DFT results

Task: estimate the r²SCAN result for MgV₂Te₂O₁₀ in P1̄, no. 2.
Answer: energy above the convex hull 0.0 meV atom⁻¹, energy of cohesion 4.96 eV/atom, volumetric mass density 4.95 g cm⁻³ and E_form (SOC) -2.023 eV/atom

Task: estimate the r²SCAN result for barium titanium trisulfide in Cmc2₁, no. 36.
Answer: conduction-band effective mass 0.52 m_0

Q: What does r²SCAN give for V₂Pd₉Sb in P4/mmm, no. 123 (remark: metallic, and in good metals electrons carry most of the heat)?
A: The Pugh's ratio B/G is 2.45, the longitudinal sound velocity is 4.96 km/s, the shear wave velocity is 2.55 km/s, the average speed of sound is 2.86 km/s, the Debye characteristic temperature is 344 K and the minimum lattice thermal conductivity κ_min is 0.91 W/(m·K).

Task: estimate the r²SCAN result for Na₃Ba₂B₆O₁₂F in P6₃/m, no. 176.
Answer: number of 5p electrons per barium atom in filled states 5.9, occupied Ba 5p band center relative to the valence band maximum -9.94 eV, number of 2p electrons per boron atom in filled states 1.1, occupied B 2p band center relative to the valence band maximum -4.87 eV, number of 2p electrons per oxygen atom in filled states 5.0 and occupied O 2p band center relative to the valence band maximum -2.83 eV

Task: estimate the r²SCAN result for Sc₂Ag in Cmcm, no. 63.
Answer: ω_p 3.26 eV, square root of the mean-square Fermi velocity 2.71 ×10⁵ m/s, product of resistivity and mean free path 13.8 ×10⁻¹⁶ Ω m², minimum unscreened plasma frequency 2.79 eV, highest plasma frequency ω_p in any direction 3.68 eV and resistivity–mean free path product along the best axis 12.0 ×10⁻¹⁶ Ω m²

Q: What does r²SCAN give for Ca2NiRuSi2 in P-4m2?
A: The energy width ΔE of the hyperbolic window is 0.00 eV and the avg. Im ε_inter for λ from 800 to 2500 nm is 23.

Task: estimate the r²SCAN result for SrMg₉Au₂ in I4₁/amd, no. 141.
Answer: reflectivity at 450 nm 72 %, reflectivity at 550 nm 74 %, reflectivity at 633 nm 76 % and reflectivity at 650 nm 77 %

Q: What does r²SCAN give for Cu₃Au₂Ga in Cmmm, no. 65?
A: The ω_p is 7.59 eV, the square root of the mean-square Fermi velocity is 10.4 ×10⁵ m/s, the product of resistivity and mean free path is 9.06 ×10⁻¹⁶ Ω m², the minimum unscreened plasma frequency is 7.39 eV, the highest plasma frequency ω_p in any direction is 7.82 eV and the resistivity–mean free path product along the best axis is 8.42 ×10⁻¹⁶ Ω m².

Q: What does r²SCAN give for Hf₆Ni₇Ga₁₆ in Fm3̄m, no. 225 (remark: metallic, and in good metals electrons carry most of the heat)?
A: The Pugh's ratio B/G is 1.97, the longitudinal sound velocity is 4.88 km/s, the shear wave velocity is 2.69 km/s, the average speed of sound is 3.00 km/s, the Debye characteristic temperature is 364 K and the minimum lattice thermal conductivity κ_min is 0.95 W/(m·K).

Q: What does r²SCAN give for PrSbO₄ in P2₁/c, no. 14?
A: The energy offset between the first and second valence bands is 0.00 eV.

Task: estimate the r2SCAN shifted to the HSE06 gap result for NaLiZn3O4 in Cm.
Answer: static refractive index n(0) 1.84, electronic part of the relative permittivity (ε_el) 3.39, 589 nm refractive index 1.90, birefringence in the long-wavelength limit 0.035, refractive-index anisotropy at 589 nm 0.036 and V-number 17

Q: What does r²SCAN give for wolframite-type NaScW₂O₈?
A: The average volume of sodium atoms by Bader partitioning is 8.1 Å^3, the average volume of scandium atoms by Bader partitioning is 8.5 Å^3, the average volume of tungsten atoms by Bader partitioning is 9.0 Å^3 and the average volume of oxygen atoms by Bader partitioning is 13.8 Å^3.

Q: What does r²SCAN give for RuRh₂Ga₃ in P4/mmm, no. 123?
A: The rigidity modulus is 96.3 GPa, the Young's modulus (Y) is 252 GPa, the Poisson's coefficient ν is 0.31, the volumetric mass density is 10.6 g cm⁻³, the hydrostatic bulk modulus is 217 GPa and the A_U is 0.00.

Q: What does r²SCAN give for LaMgGa₆ in Pmm2, no. 25?
A: The Ga–Ga nearest-neighbor distance is 2.65 Å, the shortest Mg–Ga bond length is 2.85 Å and the shortest La–Ga bond length is 3.20 Å.

Task: estimate the r2SCAN+rVV10 result for potassium pyruvate in P2₁/c, no. 14.
Answer: number of 3p electrons per potassium atom in filled states 6.0, occupied K 3p band center relative to the valence band maximum -11.37 eV, number of 1s electrons per hydrogen atom in filled states 0.6, occupied H 1s band center relative to the valence band maximum -5.05 eV, number of 2p electrons per carbon atom in filled states 2.4 and occupied C 2p band center relative to the valence band maximum -5.46 eV

Task: estimate the r²SCAN result for the 189Os nuclear gamma resonance (NGR) spectrum of Yb₂CoOsO₆ in P1̄, no. 2.
Answer: Os isomer shift relative to a ¹⁸⁹Ir source 0.08 mm/s